formula & case & theory & remark & ΔE$_{TS}$ (vs. separated reactants) [eV] & E$_a$ from the adsorbed state [eV] \\
\hline
amorphous HfO$_2$ surface with an OH density of 6.7 nm⁻² & reaction [C6H5N]H* + Y(MeCp)3 → [C6H5N]Y(MeCp)2* + MeCpH (Y(MeCp)3 = tris(methylcyclopentadienyl)yttrium) at a full inhibitor layer of aniline (bound by aniline + OH* → C6H6N* + H2O; 4.2 per nm²), surface cell area 1.19 nm² & rev-vdW-DF2//r2SCAN+rVV10 & not checked against measurements; from a constrained structure, not a true saddle; one patch of a glass that a learned potential made & 3.09 & 3.86 \\